[HSEsol] In3PAsSb (space group P3m1), (11-20) surface, 8.7 Å film: CBM depth below vacuum = 3.80 eV
[DFT (PBEsol)] In5GaAl4Sb10 (space group Pm): average nearest-neighbor distance around Ga (CN = 4) = 2.670 Å, average nearest-neighbor distance around In (CN = 4) = 2.793 Å
[DFT (PBEsol)] K₂Sb₂Al₂O₇ (space group P-3m1), lead substitutional on antimony (Pb_Sb), 1 of 4 replaced: cell spin magnetic moment = 1 μB, maximum spin magnetic moment on a single atom = 0.173 μB
[DFT (PBEsol)] Zr₅C₂N₃ (space group C2/m): DOS within ~0.2 eV of EF = 0.275 states/eV per atom
[DFT (PBEsol)] CuPt-ordered In₂AsSb (space group R3m), (11-20)-oriented surface, 4.5-Å-thick slab: ionization potential = 4.96 eV
[vdW-DF-cx] Sc₄AlInN₆ (space group Cm): hole effective mass (harmonic mean over directions) = 0.445 mₑ, alloy formation enthalpy from the C2/m parent compounds Sc₅InN₆ and Al₅InN₆ = 34.30 meV per atom
[r2SCAN meta-GGA] α-GeTe (space group R3m), (11-20)-oriented surface, 10.6-Å-thick slab: ionization potential = 4.99 eV
[DFT (PBEsol)] CuAu-ordered Ga₂PAs (space group P-4m2), neutral arsenic vacancy (V_As), 32 atoms per supercell: mean outward relaxation of the nearest neighbours around the defect = -0.328 Å, maximum host-atom displacement Δr_max = 0.449 Å
[DFT (PBEsol)] epsilon-Cu₃Sn (space group Pmmn), (100)-oriented surface, 4.3-Å-thick slab: surface energy σ = 1.09 J/m²
[r2SCAN meta-GGA] Al3In (space group I4/mmm), (100) surface, 6.3 Å film (remark: doubtful: it includes the strain energy of another functional's geometry): surface energy σ = 0.75 J/m²
[HSE06 hybrid DFT] ZnPS₃ (space group C2/m): calculated Eg^dir = 3.557 eV
[DFT (PBEsol)] HfTi₃O₈ (space group Cm), antimony substitutional on titanium (Sb_Ti) (site 3 of 3), with 11.1% antimony: a = 10.56 Å, unit-cell parameter b = 3.859 Å, c lattice constant = 7.677 Å, avg. dopant–NN distance (6 neighbors) = 1.982 Å, ΔV_atom/V_atom = 1.610 %